DFT results

Compound	Case	Functional	Remark	net Bader charge on the reacting Si atom at the saddle point [e]	net Bader charge on the reacting H atom at the saddle point [e]
a-SiO2 with free OH at 1.4 per nm²	ligand transfer O* + Htfac → O-H* + tfac* (tfac = trifluoroacetylacetonate), which hands tfac to a top Si atom (originally bonded to 4 O), simulation cell with a 1.45 nm² cross-section parallel to the surface	r²SCAN+rVV10	one patch of a glass that a learned potential made; the site is in a strained three-membered ring; the surface is metastable, as it has a lower form	3.33	0.67